DFT results

compound, case, method, remark, shortest Mn-N distance from the solute [Å], shortest Mn-Ru distance from the solute [Å], Bader charge of the Mn solute [e], Hirshfeld magnetic moment of the Mn solute [μB], Voronoi volume of the Mn solute [Å³]
Mn at the coincidence interface of Ru(0001) with β-Si3N4(0001), "most stable site, one solute atom per 1.58 nm², matched at 25:3 surface cells, rotated by 30°, Si3N4 strained by 2.6% and 2.6%", r²SCAN, "an idealized interface, with no sites tried inside the Si3N4", 2.00, 2.62, 0.91, 3.53, 14.8